Calculated properties

Ac1 Ag1 O1 Se1 (space group P4/nmm)
functional: CAM-B3LYP
min. optical phonon freq. at Γ (imag. as negative): 38.91 1/cm

Hf4 Pd1 Pt1 (space group P4/mmm)
functional: hybrid DFT (HSE06)
min. optical phonon freq. at Γ (imag. as negative): 54.89 1/cm

Ag2 Se2 Sr1 (space group P-3m1)
functional: DFT (r2SCAN)
min. optical phonon freq. at Γ (imag. as negative): 50.73 1/cm

Ge1 Nb1 Ta1 (space group Fmmm), uniaxially strained by +1% along [001]
functional: hybrid DFT (HSE06)
min. optical phonon freq. at Γ (imag. as negative): 43.33 1/cm

Ga1 Ge1 Rh2 (space group Fm-3m), lattice parameters set to Co2GaGe values
functional: DFT (PBEsol)
min. optical phonon freq. at Γ (imag. as negative): 213.2 1/cm

RbNaZnS2 (space group C2/c)
functional: PET-OMat-S+D3(BJ) (machine-learned potential)
min. optical phonon freq. at Γ (imag. as negative): 38.84 1/cm

Cr7 Mo1 (space group I4/mmm)
functional: MACE-MPA-0 (machine-learned potential)
min. optical phonon freq. at Γ (imag. as negative): 156.0 1/cm

Cu2 Gd1 Mg1 (space group Fm-3m)
functional: HISS
min. optical phonon freq. at Γ (imag. as negative): 85.12 1/cm

As1 In3 P2 (space group Imm2)
functional: DFT (r2SCAN)
min. optical phonon freq. at Γ (imag. as negative): 60.40 1/cm
average lattice thermal conductivity at 300 K: 41.38 W/(m K)
average κL at 300 K (isotopically pure): 41.53 W/(m K)

Cd2 O4 Si1 (space group I4/mmm), lattice parameters set to Sr2SiO4 values
functional: HISS
min. optical phonon freq. at Γ (imag. as negative): -61.82 1/cm

Br2 Cl1 F4 I1 Na4 (space group Amm2)
functional: DFT (r2SCAN)
min. optical phonon freq. at Γ (imag. as negative): 37.90 1/cm
orientationally averaged electronic relative permittivity εr,∞: 2.589
static refractive index n(0) averaged over directions: 1.609

Br1 Ca2 I1 O1 (space group C2/m)
functional: DFT (PBEsol)
min. optical phonon freq. at Γ (imag. as negative): 42.98 1/cm
orientationally averaged electronic relative permittivity εr,∞: 3.623
static refractive index n(0) averaged over directions: 1.903